DFT results

We ran HSE06 on r2SCAN geometries on InAs [F-43m] (in tension along [221], other stresses relaxed) (remark: the same calculation in r2SCAN missed its lab check) and found that its tensile σ<sub>ideal</sub> (estimated at r2SCAN ε<sub>peak</sub>) is 10.9 GPa.